Computed values

hexagonal Sn4B2TeSe [P-6m2, no. 187], lattice parameters set to Sn4C2TeSe values by DFT (LDA) => density of states within about 0.2 eV of the Fermi level 0.309 states/eV per atom
orthorhombic MgZn5O6 [C222, no. 21], (010)-plane biaxial strain: -1.6% by rigid-ion Morse (force field) => volume 11.6 Å³/atom
orthorhombic CPb3 [Pmmn, no. 59] by DFT-PBEsol => density of states within about 0.2 eV of the Fermi level 0.443 states/eV per atom
monoclinic Li2HfS2Se [C2/m, no. 12] by PET-OMAD-S (machine-learned potential) => volume 20.2 Å³/atom
monoclinic Ni4SiGe3 [Pm, no. 6], (010)-plane biaxial strain: +3% by DFT (LDA) => volume 12.7 Å³/atom
hexagonal BaLi2Si [P6_3/mmc, no. 194] by PET-MAD-S 1.6 (machine-learned potential) => formation energy -0.30 eV/atom
trigonal MgCd2HgTe4 [P3m1, no. 156] by PBE0 => calculated smallest direct gap 1.769 eV
trigonal Zr6PdSn [P3, no. 143] by hybrid DFT (HSE06) => density of states within about 0.4 eV of the Fermi level 0.723 states/eV per atom
TaV4Mo [Cmmm] by WC => density of states within about 0.2 eV of the Fermi level 1.270 states/eV per atom
C4Br4S3 [P-1] by r2SCAN+D3(BJ)-ATM (remark: doubtful) => mean electron effective mass 1.48 m_e
rhombohedral HgGa4As4S [R3m, no. 160] by PET-OMat-S (machine-learned potential) => formation energy -0.31 eV/atom
ReAu3Cu [C2/c], -3% biaxial strain in the (100) plane, other dimensions held by hybrid DFT (HSE06) (remark: doubtful) => energy relative to the unstrained cell 39.41 meV/atom, mean in-plane stress, positive in tension -14.33 GPa